First-principles data

## V<sub>4</sub>Pt<sub>5</sub>Ge<sub>5</sub> (space group I-4)
DFT (r2SCAN) results
density: 10.33 g/cm^3
E<sub>hull</sub> (compound itself excluded from the hull): 45 meV per atom
E<sub>coh</sub> per atom: 5.19 eV per atom

## cinnabar-type HgSe
HSE06, with r2SCAN's spin-orbit correction results
calculated cell absorber E<sub>g</sub>: 1.40 eV
experimental value: HgSe (F-43m): band gap = 0.0 eV (zero-gap material)

## Au<sub>2</sub>WSiTe<sub>5</sub> (space group P-1)
r2SCAN+rVV10 results
ΔH<sub>f</sub>: -0.03 eV per atom

## SrCaMnGeO<sub>6</sub> (space group Pc)
DFT (r2SCAN) results
volume per atom: 10.7 Å³/atom

## NiAu<sub>2</sub>As<sub>2</sub> (space group P2/m)
PET-MAD, harmonic, on a structure that the potential relaxed and DFT didn't results
frequency of the softest zone-centre optic mode with a machine-learning interatomic potential (negative when imaginary): 7 cm-1
highest Γ-point phonon frequency without LO-TO splitting (machine-learning potential): 299 cm-1
lowest cell-doubling zone-boundary phonon frequency (MLIP, imaginary modes shown as negative): 3 cm-1
most negative phonon frequency (MLIP, 0 if no imaginary modes): 0 cm-1
highest phonon wavenumber calculated with a machine-learning force field: 299 cm-1
average phonon frequency from a machine-learning interatomic potential: 151 cm-1

## Sb<sub>2</sub>SiS<sub>5</sub> (space group P2/c)
r2SCAN+rVV10 results
ΔH<sub>f</sub>: -0.45 eV per atom

## BaNi<sub>2</sub>HfO<sub>6</sub> (space group Pmm2)
r2SCAN+U results
net magnetization: 0.00 μB/atom

## Cu<sub>3</sub>Mg<sub>2</sub>AlO<sub>8</sub> (space group P4<sub>3</sub>32)
r2SCAN+U results
min(E<sub>non</sub>-FM) − E<sub>FM</sub>: -3 meV per magnetic atom

## Sr<sub>3</sub>Y<sub>2</sub>Si<sub>3</sub> (space group P2<sub>1</sub>/c)
DFT (r2SCAN) results
ΔH<sub>f</sub>: -0.59 eV per atom

## Ba3IrO6 (space group R-3)
DFT (r2SCAN) results
energy lowering from the most stable collinear to a spiral spin structure: 2.7 meV per magnetic atom
spin-spiral rotation angle per unit length: 213 ° per nm
spin-spiral period: 17 Å
angular deviation δθ from collinearity for the nearest twisted spin pair in the magnetic spiral: 63 degrees

## Fe4AlGe2Si4 (space group P4/mmm), no spin
DFT (r2SCAN) results
density: 5.98 g/cm^3
E<sub>coh</sub> per atom: 4.55 eV per atom
density of states at the Fermi level: 0.34 per eV per atom

## FeZrO<sub>4</sub> (space group P2<sub>1</sub>/c)
r2SCAN+U results
ΔH<sub>f</sub>: -2.53 eV per atom

## SrMn<sub>2</sub>As<sub>2</sub> (space group I4/mmm), (001) surface
DFT (r2SCAN) results
ionization potential: 1.81 eV

## CaNF (space group C2)
DFT (r2SCAN) results
density: 3.06 g/cm^3
E<sub>hull</sub> (compound itself excluded from the hull): 16 meV per atom
E<sub>coh</sub> per atom: 5.01 eV per atom
density of states at the Fermi level: 0.08 per eV per atom

## Ba<sub>2</sub>MnAlN<sub>3</sub> (space group P-1)
DFT (r2SCAN) results
ΔH<sub>f</sub>: -0.88 eV per atom

## LiNiO<sub>2</sub> (space group P2<sub>1</sub>/c)
r2SCAN+U results
energy of the lowest non-altermagnetic order relative to the lowest altermagnetic order: -2.6 meV per magnetic atom